Computed values

[HSE06] NdPaO4 (P4/mmm) (remark: 4f levels left out): calculated direct gap Eg^dir = 4.05 eV
[HSE06] P4S10 (P-1): calculated direct gap Eg^dir = 3.43 eV